compound	space group	case	functional	remark	result
chalcopyrite AgAlS2	I-42d	Ta substituting for Ag, 1 in 10	PET-OMat-S (machine-learned potential)	-	substitution energy 3.2 eV
(112̄0) K₆O₂Se surface	P3̄1m, No. 162	film thickness 13.8 Å	LDA	doubtful: it includes the strain energy of another functional's geometry	surface energy 0.4 J/m2
Cd₄BeTe₅	I4̄, No. 82	As at the Te position (next to 4 Cd), sublattice concentration 1/20	r2SCAN	-	substitution energy 1.6 eV
(010) orthorhombic bismuth vanadate surface	-	film thickness 11.9 Å	rMS-RPBEl	-	ionization energy 7.4 eV
Pt₈Ti	-	film, in (100) orientation,, thickness ≈ 8 Å, Rh substituted for the outermost Pt	r2SCAN	-	density of states within about 0.2 eV of the Fermi level 1.377 states/eV per atom
Mg3Au2In	P4/mmm	(101) surface, 9.5 Å film	r2SCAN+D4	doubtful	density of states within about 0.2 eV of the Fermi level 0.310 states/eV per atom
Y6As2PS3	P-1	-	PBEsol	-	density of states within about 0.4 eV of the Fermi level 0.308 states/eV per atom
Sc₃AsSe	P2₁/m, No. 11	-	SG4	-	volume 21 Å³/atom
ordered PtS₁.₅Se₀.₅	C2/m, No. 12	ultrathin sheet, thickness of 2 layers	rev-vdW-DF2	-	mean electron effective mass 0.49 m_e
Sr2OsO6	P-3	Na substituting for Sr, 1 in 6	r2SCAN	-	lattice constant a 5.500 Å; lattice constant c 4.356 Å; mean distance from the doped site to its 12 nearest neighbours 2.780 Å; change in volume per atom -0.237 %
ordered Sc₀.₅In₀.₅N	P3m1, No. 156	-	N12	-	mean electron effective mass 0.22 m_e
Ga₃AlP₄S₁₂Se₄	P1, No. 1	-	HSE06	-	calculated band gap 3.2 eV